compound	theory	remark	adsorption energy ΔE$_{ads}$ (exothermic negative) [eV]	formation energy relative to CH$_{4}$(g), SiH$_{4}$(g), HI(g) and H$_{2}$(g) [eV]
cyclo[C(CH2CH3)(SiI3)CHCHCHCH] adsorbed on Si-terminated NiSi2(111)	r²SCAN+rVV10//rev-vdW-DF2	the same calculation in rev-vdW-DF2 missed its lab check	-1.21	4.66